compound; symmetry; system; functional; remark; result
isolated neutral Cl–Tc atom pair; -; lowest electronic state found, relative to the separate atoms; scalar-relativistic PBE0; not checked against measurements; "V(r = 0.25 Å) 7898.1 eV; V(r = 0.3 Å) 5211.2 eV; V(r = 0.35 Å) 3631.9 eV; V(r = 0.4 Å) 2544.0 eV; V(r = 0.45 Å) 1813.0 eV; V(r = 0.5 Å) 1331.1 eV"
diamond-cubic Ge; -; substitutional Si (Si_Ge), at the measured lattice, charge 0, atom: Ge with 1 Si at 2.41 Å and 3 Ge at 2.45 Å, 2.4 Å from the defect; r2SCAN; -; "ground-state partial charge on germanium from Bader analysis -0.09 e; defect-induced change in the Bader charge on germanium -0.09 e"
gaseous CI2⁺; -; doublet, cation of: diiodomethylene; ωB97X-D3(BJ); -; zero point energy (ZPE) 0.097 eV
isolated neutral Li–Fe atom pair; -; lowest electronic state found, relative to the separate atoms; scalar-relativistic r2SCAN; not checked against measurements; "V(r = 0.7 Å) 61.96 eV; V(r = 0.8 Å) 36.59 eV; V(r = 0.9 Å) 21.88 eV; V(r = 1 Å) 13.56 eV; V(r = 1.1 Å) 8.588 eV; V(r = 1.2 Å) 5.491 eV"
clean Si0.5Ge0.5(001)-2×1; -; band of the scissor of AsH2 bonded to Si (one mode per cell) at the reacting site after the step AsH3(g) → AsH2* + H* (at the two atoms of one dimer (bare Si and bare Si)), 2.5 nm² cell; rev-vdW-DF2; the product may have lower forms; harmonic frequency 937 cm⁻¹
amorphous In-Ga-Zn-O (In:Ga:Zn = 2:1:1); -; "In atom (bonded to 5 O; 2.53 Å from the defect) at an O vacancy holding one H (charge -1; as H on metal; the missing O was bonded to 2 In and 2 Zn; nearest metals Zn at 1.5 Å, In at 2.1 Å, In at 2.2 Å, Zn at 2.4 Å and In at 3.4 Å)"; LAK on r2SCAN geometries; "such values missed their lab check, which had only other elements; a learned potential made the glass; it may ionize in a larger cell; metals trap two of the electrons, and in HSE06 such forms are almost never as stable as charge +1"; QCC C_Q for In-115 -196 MHz
cubic CoSi₂; Fm3̄m; freestanding 1.23 nm thick membrane with (111) surface orientation, made, 12 atomic layers, both faces Si-terminated and cut 0.77 Å above the next Co layer, with 8.2 O atoms/nm² adsorbed in an ordered layer on the top face; PBEsol on rescaled r2SCAN geometries; not checked against measurements; E_ads per O atom (vs. ½ O₂, negative = exothermic, ZPE excluded) -2.55 eV
the reaction Ta(HI)N* → TaN* + HI* on N-terminated ε-TaN(10-11); -; -; rev-vdW-DF2; "the saddle is mainly another motion than the bond's breaking; further bonds break past the saddle"; "length of the breaking Ta-I bond in the transition state 2.93 Å; imaginary frequency of the transition state (magnitude, rigid slab) 612 cm⁻¹; net atomic Bader charges summed over the adsorbate in the transition state 0.07 e; ZPVE correction to the forward barrier height -0.08 eV"
low-density non-crystalline InGaZnO₄ (mass density 5.24 g/cm³); -; O atom (bonded to 2 In, 1 Ga and 1 Zn at 1.85 to 2.38 Å), defect-free, quenched sample 5; r2SCAN with semicore states; "such values missed their lab check; a learned potential made the glass"; ¹⁷O QCC (C_Q) 4.13 MHz
indium zinc oxide (amorphous, 1 In per 3 Zn); -; "O atom (of a hydroxyl; neighbours Zn at 1.99 Å (which has 4 O), Zn at 2.01 Å (4 O), Zn at 2.02 Å (4 O); H at 0.995 Å; 1.0 Å from the defect) at interstitial H (charge +1; as a hydroxyl; nearest metals Zn at 2.5 Å, Zn at 2.5 Å, Zn at 2.5 Å, Zn at 2.6 Å and Zn at 2.7 Å)"; HSE06 ΔSCF on r2SCAN geometries; "a learned potential made the glass; without the cell's charged background, about 0.2 eV higher per unit of positive charge"; O 1s XPS binding energy shift vs. the mean over O atoms in the defect-free film 1.69 eV
gas-phase dissociation BH2Me → BHMe + H; -; -; r2SCAN-D4//ωB97X-D3(BJ); not checked against measurements; bond dissociation energy (BDE) at 0 K 4.22 eV
V_O near the SiO₂/Si(001) interface, model 2; -; 5.0 Å into the amorphous SiO2 from interface 1, total charge 0, reaction: Si-Si + H2O → Si-OH + H-Si; RPBE; "one path at one site in one model; may include a change elsewhere in the stack; not checked against measurements"; "initial-state energy relative to the isolated neutral site and gas-phase H₂O 0.00 eV; apparent activation energy relative to the separated neutral site and gas-phase H₂O 1.47 eV; final-state energy, EFS, with the bare neutral site and H₂O in the gas phase as the energy zero -1.11 eV"